First-principles data

Task: estimate the AM05 result for CsCl-type CoSi (space group Pm-3m).
Answer: computed band gap 0.00 eV

Q: What does PET-OMAD-S (machine-learned potential) give for monoclinic K₂TeS₃ (potassium trithiotellurite) (space group Cc)?
A: The shear modulus (Hill average) is 9.16 GPa, the Young's modulus (Hill average) is 22.78 GPa, the Poisson's ratio (Hill average) is 0.244, the longitudinal speed of sound in a polycrystal is 3.108 km/s, the transverse speed of sound in a polycrystal is 1.809 km/s and the elastic Debye temperature is 192.6 K.

Q: What does mBEEF give for BeAg2GeS4 (space group I-4) (+1.12% shear strain between [110] and [001])?
A: The computed band gap is 2.11 eV.

Q: What does PBEsol0 give for tetragonal Cs₃KTe₂ (space group P-4m2)?
A: The computed smallest direct gap is 3.118 eV.

Q: What does PBEsol give for cubic TaNbCo₆ (space group Fm-3m) ((110) plane strained biaxially by +2%)?
A: The phonon-limited resistivity at 300 K is 13.2 μΩ cm.

Q: What does PBEsol give for orthorhombic InGaPSb (space group Pmm2) (keeping the InGaAsSb lattice) (remark: without LO-TO splitting)?
A: The top optical phonon is 290 cm-1.

Task: estimate the PET-OMat-S (machine-learned potential) result for hexagonal Mn₃Ge ((0001) plane strained biaxially by +1.6%).
Answer: volume 12.1 Å³/atom

Task: estimate the HSE06 result for monoclinic CaGa₂Se₂Te₂ (space group C2).
Answer: computed band gap 2.70 eV